{"compound": "1T-SnSe2", "space_group": "P-3m1", "method": "r2SCAN+D3(BJ)", "hole eff. mass (directional harmonic avg.) [m_0]": 0.925}
{"compound": "CdYO2Br", "space_group": "P21/m", "method": "DFT (PBEsol)", "remark": "doubtful", "hole eff. mass (directional harmonic avg.) [m_0]": 3.178}
{"compound": "In3AlGa2N6", "space_group": "C2/m", "method": "DFT (PBEsol)", "hole eff. mass (directional harmonic avg.) [m_0]": 0.594}
{"compound": "Na3LiC2O6", "space_group": "Cm", "method": "DFT (PBE)", "remark": "doubtful", "hole eff. mass (directional harmonic avg.) [m_0]": 2.973}
{"compound": "Ge2PBr", "space_group": "Pmn21", "system": "sheet, 2 layers", "method": "DFT-LDA", "hole eff. mass (directional harmonic avg.) [m_0]": 0.433}
{"compound": "Be2Zn3SeSTe3", "space_group": "Pm", "method": "DFT (PBE)", "hole eff. mass (directional harmonic avg.) [m_0]": 0.278, "ΔE_mix vs. Cm Be2Zn3Se2Te3 and Cm Be2Zn3S2Te3 [meV/atom]": 0.717}
{"compound": "2H-WTe2", "system": "two-dimensional structure, 1 ML", "method": "vdW-DF2", "hole eff. mass (directional harmonic avg.) [m_0]": 0.446}
{"compound": "beta-GaSe", "space_group": "P63/mmc", "system": "sheet, 1 layer", "method": "DFT-LDA", "hole eff. mass (directional harmonic avg.) [m_0]": 3.009}
{"compound": "Cd2YBiO4Br2", "space_group": "Pm", "method": "revPBE", "remark": "doubtful", "hole eff. mass (directional harmonic avg.) [m_0]": 1.732}
{"compound": "Mg2SnZrO6", "space_group": "I4/m", "method": "DFT (PBE)", "remark": "doubtful", "hole eff. mass (directional harmonic avg.) [m_0]": 1.504}
{"compound": "HfGeSi4N8", "space_group": "I-4", "method": "DFT (PBE)", "remark": "doubtful", "hole eff. mass (directional harmonic avg.) [m_0]": 2.253}
{"compound": "Al3PAs2", "space_group": "Imm2", "method": "LAK", "hole eff. mass (directional harmonic avg.) [m_0]": 0.319}